First-principles data

At the DFT (PBEsol) level, Pt₄SnGe₃Se₄ (P1) shows an energy relative to the composition-weighted average of PtSnSe and PtGeSe in their Pca21 forms of 16.14 meV atom⁻¹.